Calculated properties

| Compound | Symmetry | System | Functional | Remark | Result |
|---|---|---|---|---|---|
| amorphous Ga-Zn-O with Ga:Zn = 5:1 | - | O atom (of a hydroxyl; neighbours Ga at 1.92 Å (which has 4 O), Ga at 2.17 Å (5 O); H at 0.974 Å; 0.97 Å from the defect) at interstitial H (charge -1; as a hydroxyl; nearest metals Ga at 2.5 Å, Ga at 2.8 Å, Ga at 2.8 Å, Ga at 2.8 Å and Zn at 3.2 Å) | HSE06 on r2SCAN geometries | such values missed their lab check; a learned potential made the glass; metals trap two of the electrons | C_Q(¹⁷O) 7.41 MHz; quadrupole asymmetry parameter η 0.72 |
| amorphous Ga-Zn oxide (Ga:Zn = 2:1) | - | O atom (bonded to 1 Ga and 3 Zn; 3.09 Å from the defect) at an O vacancy with one H 2.2 Å away (charge -1; as H on metal; the missing O was bonded to 2 Ga and 1 Zn; the metals nearest to the vacant site are Ga at 1.2 Å, Zn at 1.9 Å, Ga at 2.4 Å, Ga at 2.7 Å and Zn at 3.1 Å) | DFT-r2SCAN | not checked against measurements; a learned potential made the glass; metals trap two of the electrons; without the cell's charged background, about 0.2 eV higher per unit of positive charge; with the core hole its sign may differ | initial-state ΔBE(O 1s) vs. the O mean in the defect-free film 0.20 eV; defect-induced initial-state shift in the O 1s binding energy of the same atom -0.19 eV |
| the gas-phase ligand exchange Nb(N(CH3)2)5 + BH3 → NbH(N(CH3)2)4 + BH2N(CH3)2 | - | - | ωB97M-V//ωB97X-D3(BJ) | - | κ_Eckart (highest TS, 100 °C) 1; κ_Eckart (highest TS, 200 °C) 1; κ_Eckart (highest TS, 300 °C) 1; κ_Eckart (highest TS, 400 °C) 1 |
| CoSi₂ | Fm-3m | diffusion of interstitial Cd | DFT-r2SCAN | - | Q_Bader(Cd), lowest-energy state -0.27 e; Cd magnetic moment in the lowest-energy configuration 0 μ_B; ground-state relaxation volume 19.4 Å³; minimum Cd-Si distance in the ground state 2.55 angstrom; minimum Cd-Co distance in the ground state 2.58 angstrom |
| tetragonal O₃SrTi | I4/mcm | substitutional Pt on the Ti site, charge -1, spin 1/2, about C1 symmetry, nucleus: O with 1 Ti at 1.79 Å, 1 Pt at 2.17 Å and 3 Sr at 2.54 to 2.77 Å, 2.17 Å from the atom with the most spin | r2SCAN on HSE06 geometries | some of the distortion may be the host's own | quadrupolar coupling constant χ of oxygen-17 -2.87 MHz; Voronoi spin population of the atom 0.111 electrons |
| N₂O(ad) → NO(ad) + N(ad) on EtCp/Rh(111) (EtCp precoverage 1.9 × 10¹⁴ cm⁻²) | - | supercell area of 1.57 nm² | harmonic transition-state theory on RPBE//rev-vdW-DF2 | the reactant is unbound in this method, so this means little | base-10 logarithm of the forward reaction rate constant in s⁻¹ at 200 °C 11.2; base-10 logarithm of the forward reaction rate constant in s⁻¹ at 300 °C 11.5; base-10 logarithm of the forward reaction rate constant in s⁻¹ at 400 °C 11.7 |
| regular Si–O bond near the interface of orthorhombic-phase HfO₂(100) on amorphous SiO₂ | - | 0.6 Å into the amorphous SiO2 from interface 1, total charge 0, reaction: among the atoms of Si-O + H2O, a step that breaks Hf-O, Hf-O and O-H and forms Hf-O and O-H | RPBE | one path at one site in one model; not checked against measurements | reaction energy 1.60 eV |
| α-quartz SiO₂(0001) with 9.7 F per nm², after adsorption of 2.8 HF per nm² | - | 1.44 nm² supercell | r2SCAN+rVV10 | a rebuilt layer, which a real surface needn't reach | mean Bader charge per added hydrogen atom bonded to 1 O 0.63 e; mean bonded H-O interatomic distance, added H attached to 1 O 0.969 angstrom |
| interstitial H near the Si₂N₂O/Si(001) interface | - | bonded to 2 Si (charge +1) or 1 Si (charge -1), 1.3 Å into Si from interface 2 | DFT-HSE06 | one site in one model | total spin magnetic moment (q = -1) 0.00 μ_B; minimum bond length at the H atom (H–Si bond), charge state -1 1.563 angstrom; intrinsic atomic orbital charge, H atom, q = -1 -0.15 e |
| gaseous SiH3(NH2) | - | name: aminosilane | G0W0@ωB97X-D3(BJ)//ωB97X-D3(BJ) | not checked against measurements | EB of occupied level 7 (numbered from the HOMO, degenerate levels grouped) 27.1 eV |
| NTa | P-62m | substitutional Fe on the N site, chemical-potential range limited by precipitation of the pure elements or by vacancies forming spontaneously, without other compounds as competing phases | PBEsol on r2SCAN geometries | not checked against measurements; may not be converged with the cell's size | heat of solution of bulk iron at the Ta-rich limit 3.68 eV; heat of solution of bulk iron at the N-rich limit 6.37 eV |
| polar orthorhombic (Pca21) Hf0.5Zr0.5O2 with Sc on 9.38% of the cation sites and P on 9.38% of the cation sites | - | stress-free, one quasi-random Hf13Zr13Sc3P3O64 cell, single domain, axis 1 the long one and 3 along the polarization as counted from fluorite | r2SCAN+rVV10 | not checked against measurements | second-order elastic constant C44 69 GPa; second-order elastic constant C55 55 GPa; second-order elastic constant C66 80 GPa |
| clean Ge(001)-2×1 | - | reaction Si3H8(g) → SiH(SiH3)2* + H* (dissociative adsorption; SiH(SiH3)2 goes to the Sn atom and H to the Ge atom) at the two atoms of one dimer (bare Ge and bare Sn), 2.56 nm² cell | r2SCAN+rVV10 | the saddle covers only part of the step | ΔZPE‡ (transition state minus adsorbed state) -0.03 eV; zero-point energy correction to the transition-state energy relative to the separated reactants -0.03 eV |
| single Ir-for-W substitution 1.2 Å under the terminating Si plane of tetragonal WSi₂(112) | - | - | RPBE on rescaled rev-vdW-DF2 geometries | the same calculation in rev-vdW-DF2 missed its lab check on pure metals | ΔE_sub (Ir from Ir(s), W to W(s)) -0.60 eV; segregation energy relative to the equivalent site 5.1 Å below the surface (negative if this site is favored) -0.68 eV |
| Si | - | C–Te defect pair (Cᵢ–Te_Si), N↑ − N↓ equivalent to 0 μB at q = +2 and 1 μB at q = +1 | HISS | - | generalised configuration coordinate offset ΔQ between the +2 and +1 charge states 5.97 amu^½ Å; largest single-atom relaxation between charge states +2 and +1 0.59 angstrom |
| (0001)-oriented α-Al₂O₃ with a hydroxylated surface (15.3 bridging OH sites/nm²) | - | band of the O-H stretch of hydrogen-bonded OH bonded to two Al and Ru (one mode per cell) at the reacting site after the step Ru(chd)(CO)3 → Ru(chd)(CO)2* + CO (chd = 1,3-cyclohexadiene), 1.4 nm² surface cell | r2SCAN+rVV10 | not checked against measurements; the product may have lower forms | IR band intensity per simulation cell (electric field along the surface normal) 15 km/mol |
| Hf₀.₅Zr₀.₅O₂ (polar orthorhombic, No. 29) doped with Al on 6.25% of cation sites and F on 3.12% of anion sites | - | σ = 0, single SQS configuration, Hf₁₅Zr₁₅Al₂O₆₂F₂ | r2SCAN+rVV10 | not checked against measurements | ε∞ (mean) 4.73 |
| thermally activated ALD of Ir on the (211) face of iridium by dosing (EtCp)Ir(1,3-CHD) and then H₂O | - | doses: 10 Pa for 2 s then 100 Pa for 10 s, with 5 s purges, chd: 1,3-cyclohexadiene | a mean-field microkinetic model on r2SCAN+rVV10//rev-vdW-DF2 (worse than guessing on published processes) | this model missed its lab check; every site acts as a step edge in the model; the precursor already loosens a ligand as it lands; the model has no sink for the precursor's carbon, so any that stays limits growth; no growth of Ir, with solid C favoured; that may be false, as this functional puts deposition too far uphill | net GPC (Ir, 100 °C) 0.00 atoms/nm² |
| N_O point defect close to the interface of amorphous SiO₂ on amorphous InGaZnO₄ | - | at a depth of 5.5 Å in amorphous SiO₂ from interface 1, 2-fold coordinated by Si | DFT-HSE06 | one site in one model; this method missed its lab check | 14N isotropic hyperfine interaction at the main spin-bearing atom, charge state +4 17.3 MHz |
| short-circuited TiN(111)/wz-Al₀.₆₇Sc₀.₃₃N(0001)/TiN(111) heterostructure with each electrode terminated by its Ti plane | - | 8 cation planes thick, ordered alloy with zigzag chains of the rarer cation, rock-salt TiN strained to fit the film, abrupt single-domain model, with 1/3 H added for each outermost cation at its top interface, polarized toward the top interface | r2SCAN+rVV10 | not checked against measurements; the electrode is strained by up to 5.6%; includes any change in the interface's reconstruction | H uptake energy of the interface relative to the stoichiometric interface and H₂ at 0 K, uncorrected -1.03 eV per H added |
| Ru | P6₃/mmc | interstitial S, lowest-energy site, S coordinated by 6 Ru, S from H₂S with H₂ released | r2SCAN+rVV10 on rescaled r2SCAN geometries | not checked against measurements; the small cell strains the interstitial, raising its energy | heat of solution without zero-point correction 4.11 eV; solution energy including r2SCAN zero-point energy 4.06 eV |
| a single Ir adatom at a close-packed step of Ag(100) | - | - | DFT-PBEsol | the same calculation in r2SCAN+rVV10 missed its lab check on metal adatoms; the adatom is metastable, as it's lower once it enters or rearranges the surface | ΔE_ads at the bottom of the step, from the free atom (negative for exothermic adsorption) -5.222 eV |
| amorphous In-Zn-O with In:Zn = 1:2 | - | O atom (bonded to 2 In and 2 Zn; 4.00 Å from the defect) at interstitial H (charge -1; as a hydroxyl; nearest metals Zn at 2.3 Å, Zn at 2.5 Å, In at 2.6 Å, In at 2.6 Å and In at 2.8 Å) | LAK on r2SCAN geometries | such values missed their lab check; a learned potential made the glass; it may ionize in a larger cell; metals trap two of the electrons, and in HSE06 such forms are almost never as stable as charge +1; includes a lasting rearrangement of the glass; the sign means little, as η is near 1 | C_Q(¹⁷O) -1.90 MHz |
| o-Hf₀.₅Zr₀.₅O₂(100) on a-SiO₂ | - | Hf atom (bonded to 6 O at 2.02 to 2.16 Å; 2.4 Å from the defect's centre; 3.9 Å into the orthorhombic Hf0.5Zr0.5O2 from the interface) at an O vacancy (charge +2; 4.5 Å into the orthorhombic Hf0.5Zr0.5O2 from the interface) in a stack | DFT-HSE06 | one small model of the interface; the alloy is an ordered stand-in; includes a wider rearrangement of the stack | ground-state IAO charge of Hf 1.51 e |